Simulation summary

Compound & Symmetry & Theory & Remark & Result \\
\hline
ordered Mg$_{0.2}$Zn$_{0.8}$Te$_{0.6}$Se$_{0.4}$ & P1 & PBEsol & - & static dielectric constant κ 11 \\
Al1 Au1 Cd1 S3 & Cm & r2SCAN & doubtful & hole effective mass m$_{h}$* harmonically averaged over directions 0.395 m₀ \\
WVRu6 & P-6m2 & PET-MAD-S 1.6 (machine-learned potential) & - & heat of formation -0.1 eV per atom \\
Cu1 Nb4 Sn1 & I422 & SCAN & doubtful: it includes the strain energy of another functional's geometry & heat of formation 0.0 eV per atom \\